First-principles data

Q: What does PBEsol ΔSCF on r2SCAN+rVV10 geometries give for a surface Cu atom (bonded to H and 8 Cu; level with the adsorbate-free surface's top heavy atom; one of 3 alike) beside the adsorbed product of the step N2H4 → NHNH2* + H* (N2H4 dissociates at a bond to H) on pristine copper (100) substrate (adsorption density 0.99 nm⁻²) (remark: the product may have lower forms)?
A: The BE(Cu 2p3/2) relative to the Fermi edge with single-line experimental calibration is 932.71 eV and the Cu 2p3/2 core-level shift with respect to the substrate line is -0.11 eV.

Q: What does PBEsol ΔSCF on r2SCAN+rVV10 geometries give for a surface Cu atom (bonded to O, and to Cl of the adsorbate; 0.7 Å below the adsorbate-free surface's top heavy atom; Cu-O 1.85 Å, Cu-adsorbate Cl 2.10 Å) beside reacted Si(nPr)Cl3 (split into C3H7Cl2Si (on Cu and O) and Cl (on Cu)) on bare, unpassivated (111) Cu2O (adsorption density 0.81 nm⁻²) (remark: its lab check passed, but had no case like this; another termination may be more stable; the surface is metastable, as it has a lower form; includes a rearrangement of the slab; its calibration, in a metal, may not carry over; other products may be lower; less sure for a transition metal in a compound)?
A: The Cu 2p3/2 BE (vs. E_vac of the adsorbate-free surface, one-point calibration to experiment) is 937.69 eV.